{"compound": "Li2SnF6", "space_group": "P42/mnm", "method": "hybrid DFT (HSE06)", "computed VBM–CBM gap [eV]": 7.78}
{"compound": "CuGaSnS4", "space_group": "I-4, #82", "method": "hybrid DFT (HSE06)", "computed VBM–CBM gap [eV]": 2.12}
{"compound": "LiLaO2", "space_group": "P21/c, #14", "method": "DD-RSH-CAM with spin-orbit coupling", "computed VBM–CBM gap [eV]": 6.39}
{"compound": "MgHgZn2Se4", "space_group": "I-42m, #121", "method": "G0W0 with spin-orbit coupling", "computed VBM–CBM gap [eV]": 2.16}
{"compound": "SrNbO4", "space_group": "P-1, #2", "method": "hybrid DFT (HSE06)", "computed VBM–CBM gap [eV]": 4.66}
{"compound": "Ag2HgGeTe2Se2", "space_group": "C2, #5", "method": "evGW0", "computed VBM–CBM gap [eV]": 0.52}
{"compound": "Mg2ZnO3", "space_group": "P-3m1", "method": "HSEsol", "computed VBM–CBM gap [eV]": 5.09}
{"compound": "Sr8V6O19", "space_group": "Amm2, #38", "method": "DFT (r2SCAN)", "computed VBM–CBM gap [eV]": 0.00}
{"compound": "InSb3Te6", "space_group": "P21/m, #11", "method": "hybrid DFT (HSE06)", "computed VBM–CBM gap [eV]": 0.34}
{"compound": "La2Ni", "space_group": "C2/m, #12", "method": "DFT (r2SCAN)", "computed VBM–CBM gap [eV]": 0.00}
{"compound": "V2O5", "space_group": "Pnma", "measured": "V2O5 (Pmmn): band gap 2.3 eV", "method": "GW (G0W0@r2SCAN)", "computed VBM–CBM gap [eV]": 3.78}
{"compound": "Bi7Ga16AsS32", "space_group": "I4, #79", "method": "r2SCANh", "computed VBM–CBM gap [eV]": 3.28}
{"compound": "Ba2PbSb2O8", "space_group": "R-3m, #166", "method": "HSE06 with spin-orbit coupling", "computed VBM–CBM gap [eV]": 4.17}
{"compound": "thorium titanate", "space_group": "C2/c, #15", "method": "hybrid DFT (HSE06)", "computed VBM–CBM gap [eV]": 4.91}
{"compound": "Sr3Au4Si4", "space_group": "Immm, #71", "method": "DFT (r2SCAN)", "computed VBM–CBM gap [eV]": 0.00}
{"compound": "In2TeSe4", "space_group": "I4/m", "method": "G0W0 with spin-orbit coupling", "computed VBM–CBM gap [eV]": 2.26}